Task: estimate the DFT-PBEsol result for Zn2PdY3 in P4/mmm.
Answer: atomic volume 21 Å^3/atom

Q: What does DFT-PBEsol give for BaMgS2 in Cmcm?
A: The atomic volume is 25 Å^3/atom.

Task: estimate the BLYP result for CrMoV2 in Fm-3m (+1.5% uniaxial deformation along [110]).
Answer: atomic volume 14 Å^3/atom

Q: What does PET-OMat-S (machine-learned potential) give for bismuth disulfide in C2/c?
A: The atomic volume is 26 Å^3/atom.

Q: What does DFT (LDA) give for SrAuCuGe2 in I-4m2 (+2.25% biaxial strain in the (001) plane)?
A: The atomic volume is 19 Å^3/atom.

Task: estimate the PET-MAD-S 1.6 (machine-learned potential) result for HgTlInSnBr4 in Cm.
Answer: atomic volume 33 Å^3/atom

Task: estimate the PET-MAD-S 1.6 (machine-learned potential) result for Au3Ta in P4/mmm.
Answer: atomic volume 18 Å^3/atom

Task: estimate the DFT (LDA) result for GaB2As2Sb in Imm2.
Answer: atomic volume 18 Å^3/atom